## YBeAlO4 (space group Pnma)
r2SCAN meta-GGA results
magnetization M: 0.00 μB per atom

## BaLa2O2N (space group P-3m1, trigonal)
r²SCAN+rVV10 results
formation energy: -2.58 eV atom⁻¹

## Pr2Tm3Ru2 (311) (space group C2/c, monoclinic)
r2SCAN meta-GGA results
surface energy: 1.13 J/m^2

## CaZr3C2N2 (01-15) (space group R-3m, rhombohedral)
r2SCAN meta-GGA results
surface energy: 1.73 J/m^2

## AlCrV2O6 (space group Ibca, orthorhombic)
HSE06 hybrid DFT results
calculated minimum direct band gap: 2.82 eV
density: 4.69 g/cm³
energy relative to the most stable decomposition products: 15 meV atom⁻¹

## Ti2BO (space group I41/amd, tetragonal)
r2SCAN meta-GGA results
remark: the magnetic order is undecided
largest local moment: 0.25 μ_B
magnetization: 0.00 T
unsigned degree of spin polarisation at E_F: 0.00 %
energy of the lowest non-ferromagnetic order relative to the ferromagnetic state: -1 meV per magnetic atom

## Pd5PbAs (space group P4/mmm, tetragonal)
r2SCAN meta-GGA results
density: 11.52 g/cm³
energy relative to the most stable decomposition products: -25 meV atom⁻¹
E_coh: 4.11 eV atom⁻¹
total DOS at the Fermi energy: 0.43 per eV per atom

## CuTi19N20 (space group Imma, orthorhombic)
r2SCAN meta-GGA results
G: 187 GPa
elastic modulus (E): 462 GPa

## Li3VO4 (space group I-42m), (101) surface
r2SCAN meta-GGA results
surface energy: 0.82 J/m^2

## Ag3Sn5P6 (space group I-43m, cubic)
r2SCAN meta-GGA results
ε_∞ (r2SCAN): 15.55

## Sr3As2S6 (space group R3c, rhombohedral)
r2SCAN meta-GGA results
energy separation to the next conduction band at the CBM: 0.36 eV
minimum splitting between the top two valence bands near the VBM: 0.00 eV
smallest principal effective mass of holes: 1.20 m_e
maximum eigenvalue of the hole effective-mass tensor: 2.45 m_e
absolute VBM offset between spin channels: 0.00 eV
separation ΔE between the top valence band and the next lower band at the hole band edge: 0.17 eV

## YBi11W4Te4O42 (space group P1, triclinic)
r²SCAN+U results
formation energy: -1.71 eV atom⁻¹

## Li6Ca3MgP2N8 (space group P1, triclinic)
DD-RSH-CAM results
calculated electronic band gap: 4.85 eV

## SbAsS3 (space group P21/c, monoclinic), neutral Sb vacancy
r²SCAN+rVV10 results
net moment change per monovacancy (ΔM_vac): 1 μ_B

## BeCdSn2As4 (space group I-42m, tetragonal)
r²SCAN+rVV10 results
density: 5.53 g/cm³
energy relative to the most stable decomposition products: 10 meV atom⁻¹
E_coh: 3.26 eV atom⁻¹

## Ag3Ta4O12 (space group Im-3), (310) surface
r2SCAN meta-GGA results
surface energy: 1.18 J/m^2

## Rb5Gd2Sc3O10 (space group Cmcm, orthorhombic)
r²SCAN+rVV10 results
volume: 15.6 Å³/atom

## orthorhombic antiperovskite Ba3SiO
r²SCAN+rVV10 results
magnetization M: 0.00 μB per atom

## BeZnP4 (112) (space group P43, tetragonal)
r2SCAN meta-GGA results
remark: may be polar
surface energy: 0.96 J/m^2

## La3YTi2O10 (space group Pm, monoclinic)
HSE06 hybrid DFT results
calculated electronic band gap: 5.03 eV

## La3PrSi4O5N6 (space group P213, cubic)
r2SCAN meta-GGA results
volume: 14.3 Å³/atom

## K28H26O (space group R3m, rhombohedral), neutral K vacancy, K-rich
r²SCAN+rVV10 results
formation energy: 0.17 eV

## TaNiP (013) (space group Pnma, orthorhombic), no spin
DFT (PBEsol) results
surface energy: 2.17 J/m^2

## LiBaAl3N4 (space group P42/m, tetragonal)
r2SCAN meta-GGA results
ε_∞ (r2SCAN): 4.97